formula, system, functional, remark, Arrhenius activation energy of the reaction from the adsorbed state (250 °C) [eV], log10 of the rate constant of the reaction from the adsorbed state in s⁻¹ (250 °C), log10 of the reverse rate constant in s⁻¹ (250 °C), log10 of the reaction probability per collision (250 °C)
amorphous SiO2 with 4.1 OH/nm², "reaction C2H5O* + H2 → EtOH + H* at a full inhibitor layer of ethanol (bound by EtOH + OH* → C2H5O* + H2O; 3.4 per nm²), supercell area 1.45 nm², p_gas = 10 Pa", transition-state theory on ωB97M-V//r²SCAN+rVV10, r2SCAN+rVV10 missed its lab check on layers' densities and losses; one patch of a glass that a learned potential made; the saddle covers only part of the step; the slab has a lower form, 2.36, -12.6, -0.9, -24.6
"amorphous Si3N4 film surface with NH2 and NH site densities of 4.3 and 4.3 nm⁻², respectively", "reaction N-H* + Mo(NtBu)2(NMe2)2 → N-Mo(NtBu)2(NMe2)* + HNMe2 (Mo(NtBu)2(NMe2)2 = bis(tert-butylimido)bis(dimethylamido)molybdenum) at a full inhibitor layer of acetic acid (bound by AcOH + NH2* → C2H3O2* + NH3; 4.3 per nm²), less one molecule per cell,, supercell area 1.16 nm², p_gas = 10 Pa", transition-state theory on HSE06-D3(BJ)//r²SCAN+rVV10, not checked against measurements; an unconfirmed saddle; its edge-sharing tetrahedra may be unusually reactive; one patch of a glass that a learned potential made; the slab has a lower form; with estimated vibrations, 1.73, -7.4, 10.0, -18.3